DFT results

DFT (r2SCAN) gives LaVNiP2 [I-4m2] a nearest neighbours (Ni–P) of 2.31 Å, a nearest neighbours (V–P) of 2.31 Å and a nearest neighbours (La–P) of 3.18 Å.
DFT (r2SCAN) predicts that LaIr2Zn2 [P4/mmm] has a nearest neighbours (Ir–Ir) of 2.53 Å, a nearest neighbours (Ir–Zn) of 2.57 Å and a nearest neighbours (La–Ir) of 3.16 Å.
DFT (r2SCAN) predicts that NaP3O8 [C2/m] has a nearest neighbours (P–O) of 1.47 Å and a nearest neighbours (Na–O) of 2.41 Å.
DFT (r2SCAN) gives Zr6TaRh5 [Immm] a nearest neighbours (Zr–Rh) of 2.82 Å and a nearest neighbours (Zr–Ta) of 2.87 Å.